First-principles data

With r2SCAN+rVV10 on rescaled PBEsol geometries, we obtain for atomic N_ads on the (0001) face of hexagonal Ru (space group #194) (unreconstructed, with the A step (close-packed, with a square microfacet), on the vicinal (01-19) surface with terraces 10.5 Å wide on average, between A and B steps in turn, one N per 8.1 Å of step, with N at the step, in an hcp hollow, bonded to 2 Ru of the step's edge and 1 Ru of the terrace) (remark: not checked against measurements) a relative energy ΔE with respect to the most favorable terrace site of -0.06 eV.
With r2SCAN+rVV10 on rescaled PBEsol geometries, we obtain for atomic O_ads on the (111) face of cubic Cu (space group #225) (unreconstructed, with the A step (close-packed, with a square microfacet), on the vicinal (557) surface with terraces 12.4 Å wide, one O per 7.6 Å of step, with O at the step, in an hcp hollow, bonded to 2 Cu of the step's edge and 1 Cu of the terrace) (remark: not checked against measurements) a relative energy ΔE with respect to the most favorable terrace site of -0.21 eV.
With r2SCAN+rVV10 on rescaled PBEsol geometries, we obtain for atomic O_ads on the (111) face of cubic Rh (space group #225) (unreconstructed, with the A step (close-packed, with a square microfacet), on the vicinal (557) surface with terraces 13.1 Å wide, one O per 8.0 Å of step, with O in the terrace's middle, in an hcp hollow, bonded to 3 Rh of the terrace) (remark: not checked against measurements; run without spin, though the metal is nearly magnetic) a relative energy ΔE with respect to the most favorable terrace site of 0.10 eV.
With RPBE on rescaled PBEsol geometries, we obtain for atomic C_ads on the (110) face of cubic Mo (space group #229) (unreconstructed, with the step along [1-11], on the vicinal (5 4 -1) surface with terraces 11.5 Å wide, one C per 8.1 Å of step, with C at the step, bonded to 1 Mo of the step's edge, 1 Mo of the terrace and 2 Mo of the step's foot) (remark: not checked against measurements) a relative energy ΔE with respect to the most favorable terrace site of 0.14 eV.
Calculations on atomic Cl_ads on the (111) face of cubic Ag (space group #225) (unreconstructed, with the A step (close-packed, with a square microfacet), on the vicinal (557) surface with terraces 14.1 Å wide, one Cl per 8.6 Å of step, with Cl at the step, in an fcc hollow, bonded to 1 Ag of the step's edge and 2 Ag of the terrace) with r2SCAN+rVV10 on rescaled PBEsol geometries (remark: not checked against measurements) yield a relative energy ΔE with respect to the most favorable terrace site of -0.03 eV.
With r2SCAN+rVV10 on rescaled PBEsol geometries, we obtain for atomic O_ads on the (111) face of cubic Pt (space group #225) (unreconstructed, with the B step (close-packed, with a triangular microfacet), on the vicinal (332) surface with terraces 12.8 Å wide, one O per 8.3 Å of step, with O at the step, in an fcc hollow, bonded to 2 Pt of the step's edge and 1 Pt of the terrace) (remark: not checked against measurements) a relative energy ΔE with respect to the most favorable terrace site of -0.23 eV.